CaPtH2 in R-3m was studied in PET-MAD-S 1.6 (machine-learned potential), where its shear modulus (Hill average) equals 20.62 GPa, its Young's modulus (Hill average) equals 55.10 GPa, its elastic constant C11 equals 84.74 GPa, its elastic constant C12 equals 33.85 GPa, its elastic constant C13 equals 44.50 GPa and its elastic constant C33 equals 91.78 GPa.
Within CHGNet 0.3.0+D3(BJ) (machine-learned potential), zinc-blende cadmium telluride in F-43m, #216 (biaxially strained by -2% in the (111) plane) is found to have an energy relative to the unstrained cell of 0.370 meV/atom and a mean in-plane stress, positive in tension of -0.044 GPa.
WLiCs<sub>2</sub>F<sub>6</sub> in Fm-3m, #225 was studied in PET-MAD-S 1.6 (machine-learned potential), where its volume equals 15.9 Å³/atom.
In experiments on PbS (rock salt), the band gap is 0.4 eV (end member of PbS-SrS alloy series). Within N12-SX, zinc-blende lead sulfide is found to have a calculated band gap of 1.41 eV.
Within SOGGA, RhLaAs in I4<sub>1</sub>md, #109 is found to have a density of states within about 0.2 eV of the Fermi level of 0.554 states/eV per atom.
Within r2SCAN, Ir2PdCd3 in Cmmm is found to have a volume of 16.6 Å³/atom.
NbFePbSrO<sub>6</sub> in F-43m, #216 was studied in OFR2 (remark: not the ground state), where its net magnetic moment equals 0.50 μB/atom.
Within r2SCAN+SOC, AgAu<sub>2</sub>Cu<sub>2</sub> in C2/c, #15 (biaxially strained by +0.75% in the (001) plane) is found to have a density of states within about 0.2 eV of the Fermi level of 0.271 states/eV per atom.